Computed values

Within DFT (r2SCAN), hexagonal Mg7Zr (P-6m2) is found to have a hyperbolic bandwidth of 0.00 eV and an avg. Im ε_inter for λ from 800 to 2500 nm of 48.
Within DFT (r2SCAN), tetragonal YPd3Ga4 (P4/mmm) is found to have a hyperbolic bandwidth of 0.00 eV and an avg. Im ε_inter for λ from 800 to 2500 nm of 35.
Within DFT (r2SCAN), YNi2Zn5 (Immm) is found to have a hyperbolic bandwidth of 0.00 eV and an avg. Im ε_inter for λ from 800 to 2500 nm of 51.
Within DFT (r2SCAN), Ca4Au3Ge (I4/mmm) is found to have a hyperbolic bandwidth of 0.00 eV and an avg. Im ε_inter for λ from 800 to 2500 nm of 41.
Within DFT (r2SCAN), Sc6C2PSe3 (C2/m) is found to have a hyperbolic bandwidth of 0.02 eV and an avg. Im ε_inter for λ from 800 to 2500 nm of 0.83.
Ti6CO3N2 (C2/m) was studied in DFT (r2SCAN), where its hyperbolic bandwidth equals 0.81 eV and its avg. Im ε_inter for λ from 800 to 2500 nm equals 11.
Within DFT (r2SCAN), monoclinic MgZn3Ga (P21/m) is found to have a hyperbolic bandwidth of 0.00 eV and an avg. Im ε_inter for λ from 800 to 2500 nm of 71.
rhombohedral Pr2Rh3Ge (R-3m) was studied in DFT (r2SCAN), where its hyperbolic bandwidth equals 0.00 eV and its avg. Im ε_inter for λ from 800 to 2500 nm equals 37.
Within DFT (r2SCAN), orthorhombic CaIrGaSn (Amm2) is found to have a hyperbolic bandwidth of 0.00 eV and an avg. Im ε_inter for λ from 800 to 2500 nm of 29.
Within DFT (r2SCAN), LaSc2Zn9 (R-3m) is found to have a hyperbolic bandwidth of 0.00 eV and an avg. Im ε_inter for λ from 800 to 2500 nm of 39.
tetragonal Ca2Ni6As5 (I4/mmm) was studied in DFT (r2SCAN), where its hyperbolic bandwidth equals 0.00 eV and its avg. Im ε_inter for λ from 800 to 2500 nm equals 27.
orthorhombic Y3Pt7Ge2 (Cmmm) was studied in DFT (r2SCAN), where its hyperbolic bandwidth equals 0.00 eV and its avg. Im ε_inter for λ from 800 to 2500 nm equals 34.